GeSiC2 [No. 115] by GFN1-xTB (tight binding) => electron effective mass m* 0.38 m0
AlScN2 [No. 160], uniaxial strain ∥ [1-100]: -0.5% by DFT-PBEsol (remark: doubtful) => electron effective mass m* 1.78 m0
Be2CaP2 [No. 164] by r2SCAN+D3(BJ) => electron effective mass m* 0.42 m0
2H-AlN, (0001) plane strained biaxially by +2% by DFT-PBE => electron effective mass m* 0.28 m0